reduced-density amorphous InGaZnO₄ (ρ = 5.24 g cm⁻³), O atom (bonded to 1 In and 2 Zn at 1.90 to 2.05 Å), defect-free, quenched sample 2 by LAK on r²SCAN geometries (remark: such values missed their lab check; a learned potential made the glass; the sign means little, as η is near 1) => ¹⁷O C_Q -4.58 MHz